{"compound": "Ca2ZnO3", "space_group": "Immm", "system": "+3.6% biaxial strain in the (001) plane, other dimensions held", "method": "HSE06@PBE", "theoretical lowest direct bandgap [eV]": 3.755}
{"compound": "cubic iron silicide (FeSi)", "space_group": "Pm-3m", "method": "DFT-LDA", "remark": "doubtful", "average DOS within approximately ±0.2 eV of the Fermi level [states/eV per atom]": 0.247}